Calculated properties

According to TPSS, orthorhombic TaWCN (Pmm2, No. 25) (-2% (001) biaxial strain) has a calculated electronic band gap of 0.00 eV.
According to AM05, monoclinic Pt3NiGe2Si2 (Pm, No. 6) has a D(E) averaged from about 0.2 eV below to about 0.2 eV above EF of 0.297 states/eV per atom.
At the DFT (PBEsol) level, an ultrathin sheet of CdNi2Br6 shows a largest single-site spin moment (m_max) of 1.340 μB.
At the DFT (PBEsol) level, rhombohedral ordered BaS0.5Te0.5 (R-3m, No. 166) shows a lowest zone-centre optic mode frequency (negative when imaginary) of 72.15 1/cm.
According to r2SCAN meta-GGA, monoclinic CrF2 (P2_1/c, No. 14) (uniaxial [100] strain of +0.75%) has an effective mass of electrons of 2.46 m0.
According to PET-OMat-S (machine-learned potential), HfVN2 (P-3m1) has a compression modulus of 233 GPa.
According to PW91, cubic Mg4Al6O12S (I-43m, No. 217) (remark: doubtful: it includes the strain energy of another functional's geometry) has a ΔHf of -2.86 eV/atom.
At the DFT (PBE) level, an ultrathin sheet of CaZnCl4 (in-plane εxx = εyy = +1.5%) shows a CBM depth below vacuum of 3.93 eV.